{"formula": "YHBrI", "sg": "P-6m2", "case": "neutral bromine vacancy, 32-site supercell", "xc": "vdW-DF2", "net spin moment of the cell [μB]": 1, "largest spin moment on one atom [μB]": 0.148}
{"formula": "RbMgSb", "sg": "P4/nmm", "case": "neutral magnesium vacancy, 48-site supercell", "xc": "PBEsol", "remark": "doubtful: the moment doesn't fit the electron count, so bands are partly filled on this k-mesh", "net spin moment of the cell [μB]": 1, "largest spin moment on one atom [μB]": 0.092}
{"formula": "ordered AgCl0.5Br0.5", "sg": "I-42d", "case": "chlorine-site sulfur, 1 of 8 replaced", "xc": "PBEsol", "remark": "doubtful", "net spin moment of the cell [μB]": 1.002, "largest spin moment on one atom [μB]": 0.206}
{"formula": "Ga2Al6As5Sb3", "sg": "Cm", "case": "neutral antimony vacancy (site 1 of 3), 48-site supercell", "xc": "HSE06", "remark": "doubtful", "net spin moment of the cell [μB]": 1}
{"formula": "Cs2VF4", "sg": "I4/mmm", "case": "fluorine-site oxygen (next to 1 V), 1 of 20 replaced", "xc": "r2SCAN+rVV10", "remark": "not the ground state", "net spin moment of the cell [μB]": 14}
{"formula": "Co3O4", "sg": "Fd-3m", "case": "neutral O interstitial, 28-atom cell", "xc": "PBEsol", "net spin moment of the cell [μB]": 0.000, "largest spin moment on one atom [μB]": 2.118}
{"formula": "BaSrAl4O8", "sg": "P-31m", "case": "neutral aluminum vacancy, 42-site supercell", "xc": "r2SCAN+D3(BJ)-ATM", "net spin moment of the cell [μB]": 3, "largest spin moment on one atom [μB]": 0.706}
{"formula": "RuC4O4", "sg": "Ibam", "case": "carbon-site boron (site 1 of 2), 1 of 16 replaced", "xc": "HSE06", "remark": "doubtful", "net spin moment of the cell [μB]": 0.000, "largest spin moment on one atom [μB]": 0.000}
{"formula": "BaPtAs2O8", "sg": "P-3", "case": "arsenic-site molybdenum, 1 of 6 replaced", "xc": "r2SCAN", "net spin moment of the cell [μB]": 0.999, "largest spin moment on one atom [μB]": 0.259}
{"formula": "Fe2Ir9Ni", "sg": "P4/mmm", "case": "nickel-site palladium, 1 of 4 replaced", "xc": "mBEEF", "remark": "doubtful: the cells may be in different spin or electronic states, so their differences needn't come from the stated change", "net spin moment of the cell [μB]": 29.62}
{"formula": "Sc6InAlN8", "sg": "P-42m", "case": "neutral scandium vacancy (site 2 of 3), 32-site supercell", "xc": "LAK", "net spin moment of the cell [μB]": 1, "largest spin moment on one atom [μB]": 0.162}
{"formula": "MgCd3Zn4O8", "sg": "Pm", "case": "oxygen-site nitrogen (site 8 of 8), 1 of 16 replaced", "xc": "r2SCAN", "net spin moment of the cell [μB]": 1, "largest spin moment on one atom [μB]": 0.607}
{"formula": "Li7AuN2", "sg": "Cmmm", "case": "neutral lithium vacancy (12-fold site), 40-site supercell", "xc": "PBEsol+SOC", "net spin moment of the cell [μB]": 0.999, "largest spin moment on one atom [μB]": 0.312, "largest orbital moment on one atom, in size [μB]": 0.002}
{"formula": "alpha-Mg2C3", "case": "magnesium-site rhenium, 1 of 16 replaced", "xc": "r2SCAN", "net spin moment of the cell [μB]": 1}
{"formula": "CaF2", "sg": "P-62m", "case": "neutral fluorine vacancy (4-fold site), 54-site supercell", "xc": "PBEsol", "net spin moment of the cell [μB]": 1, "largest spin moment on one atom [μB]": 0.059}
{"formula": "ordered HfS0.5Se1.5", "sg": "P3m1", "case": "neutral selenium vacancy (site 2 of 3), 24-site supercell", "xc": "r2SCAN+D3(BJ)", "remark": "doubtful: the moment doesn't fit the electron count, so bands are partly filled on this k-mesh", "net spin moment of the cell [μB]": 1.672, "largest spin moment on one atom [μB]": 0.250}
{"formula": "KCuH2", "sg": "C2/m", "case": "neutral copper vacancy, 32-site supercell", "xc": "LDA", "remark": "doubtful", "net spin moment of the cell [μB]": 0.296, "largest spin moment on one atom [μB]": 0.084}
{"formula": "Ni2GeO4", "sg": "Fd-3m", "case": "Au substituting for Ge, 1 in 4", "xc": "PBEsol", "net spin moment of the cell [μB]": 12.96, "largest spin moment on one atom [μB]": 1.458}
{"formula": "TaNb4V2N7", "sg": "P-6m2", "case": "C substituting for N (site 2 of 4), 3.57% C", "xc": "PBEsol", "remark": "doubtful", "net spin moment of the cell [μB]": 0.327, "largest spin moment on one atom [μB]": 0.022}
{"formula": "orthorhombic CaTiO3", "sg": "Pnma", "case": "titanium-site tantalum, 12.5% Ta substitution", "xc": "PBEsol", "remark": "doubtful", "net spin moment of the cell [μB]": 0.162, "largest spin moment on one atom [μB]": 0.021}
{"formula": "Mg2FeH6", "sg": "Fm-3m", "case": "neutral hydrogen vacancy, 36-site supercell", "xc": "mBJ", "net spin moment of the cell [μB]": 1, "largest spin moment on one atom [μB]": 0.555}
{"formula": "Ca6S5", "sg": "C2/m", "case": "Sb substituting for S (site 3 of 3), 1 in 15", "xc": "MGGAC", "net spin moment of the cell [μB]": 0.996, "largest spin moment on one atom [μB]": 0.020}
{"formula": "Hf2Sn2S5Se3", "sg": "P3m1", "case": "neutral hafnium self-interstitial, 48-site supercell", "xc": "r2SCAN+D3(BJ)-ATM", "remark": "doubtful", "net spin moment of the cell [μB]": 0.444, "largest spin moment on one atom [μB]": 0.039}
{"formula": "BaAl2Ti2O8", "sg": "P-3", "case": "Zn substituting for Al, 1 in 4", "xc": "r2SCAN+rVV10", "net spin moment of the cell [μB]": 1, "largest spin moment on one atom [μB]": 0.182}
{"formula": "Ag2In2SeTe3", "sg": "C2", "case": "tellurium-site bismuth (site 1 of 2), 1 of 12 replaced", "xc": "PBEsol", "remark": "doubtful: the moment doesn't fit the electron count, so bands are partly filled on this k-mesh", "net spin moment of the cell [μB]": 0.894, "largest spin moment on one atom [μB]": 0.203}
{"formula": "RhFeNi2O6", "sg": "R3", "case": "neutral nickel on the rhodium site, 40-site supercell", "xc": "r2SCAN+rVV10", "net spin moment of the cell [μB]": 29, "largest spin moment on one atom [μB]": 3.862}
{"formula": "double perovskite Sr2AlTaO6", "sg": "Fm-3m", "case": "Ir substituting for Ta, 1 in 4", "xc": "r2SCAN", "net spin moment of the cell [μB]": 2, "largest spin moment on one atom [μB]": 1.094}
{"formula": "SrLaFeSnO6", "sg": "Pc", "case": "neutral iron vacancy, 40-site supercell", "xc": "WC", "remark": "not the ground state", "net spin moment of the cell [μB]": 12, "largest spin moment on one atom [μB]": 3.258}
{"formula": "HgBr2", "sg": "P-3m1", "case": "neutral Cu interstitial, 27-atom cell", "xc": "vdW-DF", "remark": "doubtful: the moment doesn't fit the electron count, so bands are partly filled on this k-mesh", "net spin moment of the cell [μB]": 0.750, "largest spin moment on one atom [μB]": 0.244}
{"formula": "C-type Lu2Si2O7", "case": "silicon-site niobium, 1 of 6 replaced", "xc": "HLE16", "net spin moment of the cell [μB]": 1, "largest spin moment on one atom [μB]": 0.814}
{"formula": "chalcopyrite AgGaTe2", "case": "silver-site titanium, 1 of 8 replaced", "xc": "PBEsol", "remark": "doubtful: the moment doesn't fit the electron count, so bands are partly filled on this k-mesh", "net spin moment of the cell [μB]": 2.777, "largest spin moment on one atom [μB]": 1.482}
{"formula": "Ca2PbI6", "sg": "R-3m", "case": "neutral iodine vacancy (site 3 of 3), 36-site supercell", "xc": "SCAN+rVV10", "net spin moment of the cell [μB]": 1, "largest spin moment on one atom [μB]": 0.118}